Simulation summary

At the DFT (r2SCAN) level, tetragonal Ba2AgO2I2 (I4/mmm) shows a phonon-limited resistivity at 300 K along the best direction in r2SCAN of 85.82 μΩ cm, a ratio of the highest to the lowest resistivity by direction in r2SCAN of 373.83, a phonon-limited resistivity at 77 K by Ziman's formula in r2SCAN of 15.88 μΩ cm, a rise of the phonon-limited resistivity with temperature at 300 K of 0.39 % per K, a Drude lifetime of the electrons at 300 K in r2SCAN of 8.0 fs and a plasma energy in r2SCAN of 2.18 eV. According to DFT (r2SCAN), hexagonal Th2Zr3B10 (P6/mmm) has a phonon-limited resistivity at 300 K along the best direction in r2SCAN of 9.80 μΩ cm, a ratio of the highest to the lowest resistivity by direction in r2SCAN of 1.35, a phonon-limited resistivity at 77 K by Ziman's formula in r2SCAN of 0.92 μΩ cm, a rise of the phonon-limited resistivity with temperature at 300 K in r2SCAN of 0.481 % per K, a Drude lifetime of the electrons at 300 K of 45.4 fs and a plasma energy in r2SCAN of 3.17 eV.